r2SCAN+rVV10 run on W4Te7Se (P63mc) finished: magnetic moment per atom = 0.00 Bohr magnetons per atom
DFT (r2SCAN) run on Tm₃B₅O₁₂ (Pmna, orthorhombic) (remark: 4f moments left out) finished: magnetic moment per atom = 0.00 Bohr magnetons per atom
DFT (PBEsol) run on TiTaFeCoAs₂ (Pmn2₁, orthorhombic), (122) facet, no spin (remark: may be polar) finished: surface energy per unit area = 2.40 J/m²
DFT (r2SCAN) run on Na₂NbF₆ (P-31m, trigonal) finished: largest atom-resolved magnetic moment = 0.49 μ_B, μ_0M_s = 0.00 T, energy advantage of parallel spin alignment over the best alternative arrangement = -2 meV per magnetic atom
r2SCAN+rVV10 run on Nb₆SiS₁₄ (P1, triclinic) finished: cell volume per atom = 19.8 Å3/atom
r2SCAN+U run on Y₅V₂O₁₂ (P-1, triclinic) finished: magnetic moment per atom = 0.00 Bohr magnetons per atom
r2SCAN+rVV10 run on Ag₃Al₅S₉ (C2, monoclinic) finished: ΔEf = -0.95 eV atom⁻¹
hybrid DFT (HSE06) run on Ga7RhTi8O28 (P1) finished: calculated E_gap = 2.85 eV
DFT (PBEsol) run on Au2CuAl (Fm-3m) finished: incompressibility = 161 GPa
DFT (r2SCAN) run on Na₃VO₄ (I-42m, tetragonal) finished: magnetic moment per atom = 0.00 Bohr magnetons per atom
r2SCAN+rVV10 run on SrIn₂As₂ (P6₃/mmc, hexagonal) finished: elastic shear modulus = 33 GPa, Young modulus = 82 GPa
DFT (r2SCAN) run on Nb₃Ru₄Al₈ (Fm-3m, cubic) finished: ΔEf = -0.56 eV atom⁻¹
r2SCAN+U+rVV10 run on Mn2(SeO3)3(SeO4) (P-3) finished: elastic shear modulus = 38 GPa, Young modulus = 91 GPa
r2SCAN+rVV10 run on Na3TlCl4 (Pm-3m) finished: incompressibility = 26 GPa
DFT (PBEsol) run on LaPdSe (P6₃/mmc, hexagonal), (10-12) facet finished: electron work function = 3.09 eV
r2SCAN+rVV10 run on K2PtAs2 (Cmcm) finished: cell volume per atom = 27.3 Å3/atom
the study of adsorption in HSE06+D4 (starting from r2SCAN's structures) run on KBa₂Ta₂VO₉ (P-3m1, trigonal), (01-12) facet, slab: large finished: CO adsorption energy (HSE06+D4) = -0.58 eV
DFT (r2SCAN) run on YCo₂Al (Pmma, orthorhombic) finished: ΔEf = -0.30 eV atom⁻¹
HSE06 with spin-orbit coupling run on Ga₇AlSb₈ (F-43m, cubic) finished: decrease in the HSE06 bandgap on including SOC = 0.24 eV
DFT (r2SCAN) run on Cu₅Hg₂BeGe₂Te₁₀ (I-42m, tetragonal), no spin finished: ΔEf = -0.15 eV atom⁻¹
DFT (r2SCAN) run on Cu₂TiO₃ (Fd-3m, cubic), (111) facet finished: surface energy per unit area = 0.66 J/m²
r2SCAN+rVV10, against HSE06's band edges run on AgAlTeSe (I2₁2₁2₁, orthorhombic), substitutional As on the Se site (As(Se)) finished: acceptor level position above Ev = 1.01 eV, deepest defect level measured from the nearest band edge = 1.01 eV
DFT (r2SCAN) run on Sr₂Ca₄OF₁₀ (R-3m, rhombohedral) finished: signed distance to the hull of all other phases (positive above) = 45 meV per atom
DFT (r2SCAN) run on Co3NiSi10 (P-3m1) finished: magnetic moment per atom = 0.00 Bohr magnetons per atom
DFT (r2SCAN) run on HfV₁₅B₁₆ (Pmm2, orthorhombic) finished: incompressibility = 278 GPa
r2SCAN+rVV10 run on GeP₂N₄ (Pna2₁, orthorhombic) finished: magnetic moment per atom = 0.00 Bohr magnetons per atom
DFT (r2SCAN) run on Ca4Ag4BAs3S12 (R3) finished: ΔEf = -0.96 eV atom⁻¹
hybrid DFT (HSE06) run on Mg₃Al₄O₉ (P-1, triclinic) finished: cell volume per atom = 9.3 Å3/atom
DFT (r2SCAN) run on CaLaNi₄ (F-43m, cubic) finished: ρ_calc = 7.34 g/cm³, crystal binding energy relative to isolated atoms = 4.31 eV atom⁻¹, total density of states (TDOS) at EF = 0.955 per eV per atom
DFT (r2SCAN) run on NiHf₆Te₈ (R-3, rhombohedral), neutral vacancy on the Ni sublattice (V(Ni)), Ni-rich finished: formation enthalpy = 0.74 eV
DFT (r2SCAN) run on BaCaCdGa₂GeO₈ (Pc, monoclinic) finished: ΔEf = -2.22 eV atom⁻¹
hybrid DFT (HSE06) run on Na₂LiSb (F-43m, cubic) finished: calculated direct gap Eg^dir = 1.69 eV